Simulation summary

r2SCAN meta-GGA predicts that Tl at infinite dilution in CrB-type YGe has a heat of solution of Tl of 0.44 eV, a heat of solution of Tl at saturation of 0.44 eV and a change of volume by one atom of Tl of 11.3 Å³.